Calculated properties

Compound, Symmetry, Theory, Formation energy [eV per atom]
Dy3BiO3, "P-1, triclinic", r2SCAN, -3.12